Computed values

Task: estimate the ωB97M-V//ωB97X-D3(BJ) result for the pre-reaction complex of the gas-phase protolysis NbF$_{5}$ + PH$_{3}$ → Nb(PH$_{2}$)F$_{4}$ + HF (spin singlet) (remark: not checked against measurements).
Answer: enthalpy at 298 K relative to the separated reactants -46.1 kJ/mol

Task: estimate the PBE0-D3(BJ)//ωB97X-D3(BJ) result for an intermediate of the gas-phase reaction Hf(N(CH3)2)3Cp + cyclo[NHSiH2NHSiH2] → Hf(NHSiH2NHSiH2N(CH3)2)(N(CH3)2)2Cp (singlet, with both the old and the new bonds, off the path; second reactant: a molecular model of a silazane ring of two Si; surface modeled: silicon nitride) (remark: not checked against measurements; a structure keeps a stray imaginary mode).
Answer: enthalpy at 298 K relative to the separated reactants -57.8 kJ/mol

Task: estimate the PW6B95-D3(BJ)//ωB97X-D3(BJ) result for an intermediate in the gas-phase ligand-exchange reaction ScCl$_{3}$ + BBr$_{3}$ → ScBrCl$_{2}$ + BBr$_{2}$Cl (S = 0, old bonds retained and new bonds formed, not on the reaction path) (remark: not checked against measurements).
Answer: enthalpy at 298 K relative to the separated reactants -76.4 kJ/mol

Task: estimate the PBE0-D3(BJ)//ωB97X-D3(BJ) result for the reactant complex of the gas-phase protolysis TaH3Cp2 + HBr → TaH2Cp2Br + H2 (singlet) (remark: not checked against measurements).
Answer: enthalpy at 298 K relative to the separated reactants -37.6 kJ/mol

Q: What does r2SCAN-D4//ωB97X-D3(BJ) give for the product complex of the vapor-phase ligand redistribution Hf(CH3O)4 + AlCl3 → Hf(CH3O)3Cl + Al(CH3O)Cl2 (total electron spin 0) (remark: not checked against measurements)?
A: The enthalpy at 298 K relative to the separated reactants is -254.3 kJ/mol.

Q: What does ωB97M-V//ωB97X-D3(BJ) give for the product complex of the gas-phase protolysis NbCp(CO)4 + CH3OH → Nb(CH3O)(CO)4 + CpH (spin singlet) (remark: not checked against measurements)?
A: The enthalpy at 298 K relative to the separated reactants is 92.3 kJ/mol.

Q: What does PW6B95-D3(BJ)//ωB97X-D3(BJ) give for the reactant complex of the gas-phase abstraction MoHCp(CO)3 + O → MoCp(CO)3 + OH (triplet electronic state) (remark: not checked against measurements)?
A: The enthalpy at 298 K relative to the separated reactants is -115.5 kJ/mol.

Task: estimate the ωB97M-V//ωB97X-D3(BJ) (ωB97X-V for some structures) result for the reactant complex of the gas-phase abstraction Co(Me-amd)2 + OH → Co(CH3NC(CH3)NCH2)(Me-amd) + H2O (triplet; Me-amd: N,N'-dimethylacetamidinate) (remark: not checked against measurements).
Answer: enthalpy at 298 K relative to the separated reactants -173.1 kJ/mol

Task: estimate the PBE0-D3(BJ)//ωB97X-D3(BJ) result for the reactant complex of the gas-phase oxidative addition IrCp + NH3 → IrH(NH2)Cp (triplet electronic state) (remark: not checked against measurements; strong spin-orbit coupling is left out).
Answer: enthalpy at 298 K relative to the separated reactants -162.3 kJ/mol

Task: estimate the PBE0-D3(BJ)//ωB97X-D3(BJ) result for the product complex of the gas-phase protolysis Ni(CH2CHCH2)Cp + CH3CH2OH → Ni(CH3CH2O)Cp + CH3CHCH2 (spin singlet) (remark: not checked against measurements).
Answer: enthalpy at 298 K relative to the separated reactants -0.4 kJ/mol

Task: estimate the PBE0-D3(BJ)//ωB97X-D3(BJ) result for the reactant complex of the gas-phase ligand exchange Hf(N(CH3)2)4 + SiH2Cl2 → Hf(N(CH3)2)3Cl + SiH2ClN(CH3)2 (spin singlet) (remark: not checked against measurements).
Answer: enthalpy at 298 K relative to the separated reactants -43.4 kJ/mol

Q: What does PBE0-D3(BJ)//ωB97X-D3(BJ) give for the product complex of the gas-phase ligand exchange Ni(Me-amd)2 + AlH3 → NiH(Me-amd) + AlH2(Me-amd) (singlet; Me-amd: N,N'-dimethylacetamidinate) (remark: not checked against measurements; spin-contaminated)?
A: The enthalpy at 298 K relative to the separated reactants is -228.9 kJ/mol.

Q: What does PBE0-D3(BJ)//ωB97X-D3(BJ) give for the reactant-side complex (gas-phase insertion, SiCl(CH$_{3}$)$_{3}$ + SiHCl → CH$_{3}$SiHClSiCl(CH$_{3}$)CH$_{3}$) (spin singlet) (remark: not checked against measurements)?
A: The enthalpy at 298 K relative to the separated reactants is -42.7 kJ/mol.

Q: What does PW6B95-D3(BJ)//ωB97X-D3(BJ) give for the reactant complex of the gas-phase protolysis ScBr2F + HF → ScBrF2 + HBr (singlet) (remark: not checked against measurements)?
A: The enthalpy at 298 K relative to the separated reactants is -74.5 kJ/mol.

Task: estimate the r2SCAN-D4//ωB97X-D3(BJ) result for the reactant complex for gas-phase abstraction from Ta(CH$_{3}$)$_{3}$Cl$_{2}$ by atomic oxygen to give Ta(CH$_{2}$)(CH$_{3}$)$_{2}$Cl$_{2}$ and OH (triplet electronic state) (remark: not checked against measurements).
Answer: enthalpy at 298 K relative to the separated reactants -308.6 kJ/mol

Q: What does r2SCAN-D4//ωB97X-D3(BJ) give for the encounter complex for gas-phase conversion of BCl(CH$_{3}$)$_{2}$ and Al(CH$_{3}$)$_{3}$ into B(CH$_{3}$)$_{3}$ and Al(CH$_{3}$)$_{2}$Cl by ligand exchange (spin singlet) (remark: not checked against measurements)?
A: The enthalpy at 298 K relative to the separated reactants is -30.2 kJ/mol.

Q: What does PBE0-D3(BJ)//ωB97X-D3(BJ) give for the reactant complex of the gas-phase protolysis Al(CH3CH(CH3)O)(CH3)2 + CH3C(O)OH → Al(CH3CH(CH3)O)(CH3C(O)O)(CH3) + CH4 (singlet) (remark: not checked against measurements)?
A: The enthalpy at 298 K relative to the separated reactants is -85.7 kJ/mol.

Task: estimate the PW6B95-D3(BJ)//ωB97X-D3(BJ) result for the pre-reaction complex of the gas-phase protolysis PtH$_{2}$F$_{4}$ + H$_{2}$ → PtH$_{3}$F$_{3}$ + HF (spin singlet) (remark: not checked against measurements; strong spin-orbit coupling is left out).
Answer: enthalpy at 298 K relative to the separated reactants -80.5 kJ/mol

Q: What does r2SCAN-D4//ωB97X-D3(BJ) give for the reactant complex of the gas-phase ligand exchange TiCpCl3 + AlCl3 → TiCl4 + AlCpCl2 (spin singlet) (remark: not checked against measurements)?
A: The enthalpy at 298 K relative to the separated reactants is -69.7 kJ/mol.

Task: estimate the PBE0-D3(BJ)//ωB97X-D3(BJ) result for an intermediate of the gas-phase abstraction MoI4 + CH3 → MoI3 + CH3I (quartet, with both the old and the new bonds, off the path) (remark: not checked against measurements).
Answer: enthalpy at 298 K relative to the separated reactants -51.2 kJ/mol

Task: estimate the PW6B95-D3(BJ)//ωB97X-D3(BJ) result for the pre-reaction complex of the gas-phase protolysis SiBr$_{2}$(NH$_{2}$)$_{2}$ + NH$_{3}$ → SiBr(NH$_{2}$)$_{3}$ + HBr (spin singlet) (remark: not checked against measurements).
Answer: enthalpy at 298 K relative to the separated reactants -23.6 kJ/mol

Task: estimate the ωB97M-V//ωB97X-D3(BJ) result for an intermediate of the gas-phase ligand exchange Sc(Me-amd)3 + BH3 → ScH(Me-amd)2 + BH2N(C(CH3)(NCH3))(CH3) (singlet, with both the old and the new bonds; Me-amd: N,N'-dimethylacetamidinate) (remark: not checked against measurements).
Answer: enthalpy at 298 K relative to the separated reactants -190.7 kJ/mol

Q: What does r2SCAN-D4//ωB97X-D3(BJ) give for the reactant complex of the gas-phase protolysis HfF4 + HN(CH3)2 → Hf(N(CH3)2)F3 + HF (singlet) (remark: not checked against measurements)?
A: The enthalpy at 298 K relative to the separated reactants is -115.4 kJ/mol.

Q: What does ωB97M-V//ωB97X-D3(BJ) give for the reactant complex of the gas-phase abstraction Ru(Me-amd)2(CO)2 + CH3 → Ru(CH3NC(CH3)NCH2)(Me-amd)(CO)2 + CH4 (doublet; Me-amd: N,N'-dimethylacetamidinate) (remark: not checked against measurements)?
A: The enthalpy at 298 K relative to the separated reactants is -5.2 kJ/mol.

Task: estimate the PW6B95-D3(BJ)//ωB97X-D3(BJ) result for the reactant-side complex (gas-phase insertion, Nb(CH$_{3}$)$_{3}$Cl$_{2}$ + SiF$_{2}$ → Nb(SiClF$_{2}$)(CH$_{3}$)$_{3}$Cl) (spin singlet) (remark: not checked against measurements).
Answer: enthalpy at 298 K relative to the separated reactants -23.5 kJ/mol

Task: estimate the PBE0-D3(BJ)//ωB97X-D3(BJ) result for the pre-reaction complex of the gas-phase protolysis Ta(CH$_{3}$O)(CH$_{3}$)$_{3}$Cl + CH$_{3}$OH → Ta(CH$_{3}$O)$_{2}$(CH$_{3}$)$_{3}$ + HCl (spin singlet) (remark: not checked against measurements).
Answer: enthalpy at 298 K relative to the separated reactants -21.9 kJ/mol

Task: estimate the PW6B95-D3(BJ)//ωB97X-D3(BJ) result for the product complex of the gas-phase abstraction NbH3Cp2 + O → NbH2Cp2 + OH (triplet electronic state) (remark: not checked against measurements).
Answer: enthalpy at 298 K relative to the separated reactants -197.5 kJ/mol

Task: estimate the PBE0-D3(BJ)//ωB97X-D3(BJ) result for the reactant complex of the gas-phase protolysis Ga(OH)2F + H2O → Ga(OH)3 + HF (singlet) (remark: not checked against measurements).
Answer: enthalpy at 298 K relative to the separated reactants -75.2 kJ/mol

Task: estimate the PBE0-D3(BJ)//ωB97X-D3(BJ) result for the product complex of the gas-phase ligand exchange Ru(acac)2(CO)2 + SiH2I2 → Ru(acac)I(CO)2 + SiH2IOC(CH3)(CHC(CH3)(O)) (singlet; acac: acetylacetonate) (remark: not checked against measurements).
Answer: enthalpy at 298 K relative to the separated reactants -93.6 kJ/mol

Task: estimate the r2SCAN-D4//ωB97X-D3(BJ) result for the pre-reactive complex of the gas-phase protonolysis reaction ZnCl$_{2}$ + CH$_{3}$CH(CH$_{3}$)OH -> Zn(CH$_{3}$CH(CH$_{3}$)O)Cl + HCl (spin singlet) (remark: not checked against measurements).
Answer: enthalpy at 298 K relative to the separated reactants -82.1 kJ/mol

Task: estimate the PBE0-D3(BJ)//ωB97X-D3(BJ) result for the complex of Ga(C$_{2}$H$_{5}$)$_{2}$(CH$_{3}$) with Ga(C$_{2}$H$_{5}$)(CH$_{3}$)$_{2}$ formed when Ga(C$_{2}$H$_{5}$)$_{3}$ and Ga(CH$_{3}$)$_{3}$ exchange ligands in the gas phase (spin singlet) (remark: not checked against measurements).
Answer: enthalpy at 298 K relative to the separated reactants -39.7 kJ/mol

Task: estimate the r2SCAN-D4//ωB97X-D3(BJ) result for the product complex of the gas-phase protolysis TaH3Cp2 + PH3 → TaH3(PH2)Cp + CpH (spin singlet) (remark: not checked against measurements).
Answer: enthalpy at 298 K relative to the separated reactants 147.7 kJ/mol